According to r²SCAN+U, Sr2Cr2O5N in P4/mmm has a volume per atom of 11.2 Å³/atom.
At the r²SCAN shifted to the HSE06 gap level, Ca3Ta2O8 in I41/a shows an ordinary index no at 589 nm (E ⊥ c) of 1.98 and an index of refraction along c at a wavelength of 589 nm of 1.97.
According to r²SCAN shifted to the HSE06 gap, HoErAc2O6 in P21/c has a long-wavelength refractive index of 1.99, an ε_inf of 3.95, a n at 589 nm of 2.02, a Δn (long-wavelength limit) of 0.030, a birefringence Δn at 589 nm of 0.032 and an Abbe number of 44.
According to DFT (r2SCAN), Cr2Rh6Pd in C2/m has a NN Rh–Rh separation of 2.65 Å, a NN Cr–Rh separation of 2.67 Å and a NN Rh–Pd separation of 2.69 Å.
At the DFT (r2SCAN) level, Ca3Zn11 in Immm shows a 3d-projected electron count per Zn site in the occupied bands of 10 and an occupied Zn 3d band centre relative to EF of -7.52 eV.
According to r²SCAN+rVV10, Sn4SbTe3 in I4/mmm has a Sn 5s partial density of states at the Fermi level per eV per Sn atom of 0.16, a Sn 5p partial density of states at the Fermi level per eV per Sn atom of 0.19, a Sb 5s partial density of states at the Fermi level per eV per Sb atom of 0.043, a Sb 5p partial density of states at the Fermi level per eV per Sb atom of 0.86, a Te 5s partial density of states at the Fermi level per eV per Te atom of 0.018 and a Te 5p partial density of states at the Fermi level per eV per Te atom of 0.28.
According to hybrid DFT (HSE06), La7HgBr12 in R-3 has a computed band gap of 0.14 eV.
At the DFT (r2SCAN) level, LaAu6In in Pmm2 shows an average Bader charge of La of 1.77 e, an average Bader charge of Au of -0.45 e and an average Bader charge of In of 0.90 e.
According to hybrid DFT (HSE06), KNa2CrBr6 in R3 has a computed band gap of 3.29 eV.
According to DFT (r2SCAN), Mg3Sc2TaN6 in C2/m has an ε1 at 633 nm of 4.5 and an imaginary part of the dielectric constant at a wavelength of 633 nm of 1.3.
At the DFT (r2SCAN) level, Ag3Mn(IO3)6 in P-1 shows a NN I–O separation of 1.80 Å, a NN Mn–O separation of 1.92 Å and a NN Ag–O separation of 2.39 Å.
At the DFT (r2SCAN) level, LiP7 in I41/acd shows a volume per atom of 21.4 Å³/atom.